{"compound": "orthorhombic ordered TaAs0.5P0.5", "space_group": "Pmm2, #25", "method": "DFT-PBE", "volume [Å³/atom]": 16.8}
{"compound": "orthorhombic ordered W0.5Mo0.5N", "space_group": "Pmm2, #25", "system": "ε_[001] = -1%, uniaxial", "method": "MACE-MPA-0 (machine-learned potential)", "volume [Å³/atom]": 9.8}